DFT results

When Sn diffusion via vacancies in Al₃Ru₂ [I4/mmm] (substituting for Al, as a complex with a vacant Al site) is calculated with RPBE on r2SCAN geometries (remark: not checked against measurements), the vacancy–solute binding energy, positive for attraction is 0.44 eV. We ran HISS on the point defect Oᵢ in monoclinic ZrO₂ (net magnetization 0 μB (q = 0), 1 μB (q = -1)) (remark: a lower electronic state was found; one charge is never the lowest (negative U); such values missed their lab check) and found that its relaxation energy in charge state 0, from the equilibrium geometry of charge state -1 is 3.47 eV.